DFT results

Within DFT (PBEsol), Ga4InLi2 (space group C2/m) is found to have a mean Li-site bond distance (CN = 10) of 2.826 Å.